Calculated properties

magnesium interfacial diffusion at the coincidence-lattice interface of Cu(111) against Al-terminated Al2O3(0001) in its α phase, matched at 13:4 surface cells, rotated by 13.9°, Al2O3 strained by -4.2% and -4.2% by RPBE (remark: the same calculation in r2SCAN missed its lab check; an idealized interface; the cell's two interfaces act on each other across the thin layer) => energy of substitutional Mg relative to the lowest-energy Mg configuration there 0.04 eV
Mg GB diffusion in fcc Cu (along the Σ3(112)[1-10] STGB) by r2SCAN meta-GGA (remark: this method missed its lab check) => energy of substitutional Mg relative to the lowest-energy Mg configuration there 0.00 eV, energy of the Mg_Cu–V_Cu pair relative to the most stable Mg state there 0.58 eV, E(Mg interstitial or interstitialcy) − E(most stable Mg state there) 1.07 eV
Mg diffusion along the coincidence interface of Cu(111) with Si-terminated 3C-SiC(111), matched at 13:9 surface cells, rotated by 13.9°, SiC strained by -1.4% and -1.4% by GGA-PBEsol (remark: the same calculation in r2SCAN missed its lab check; an idealized interface) => energy of substitutional Mg relative to the lowest-energy Mg configuration there 0.00 eV, energy of the Mg_Cu–V_Cu pair relative to the most stable Mg state there 0.89 eV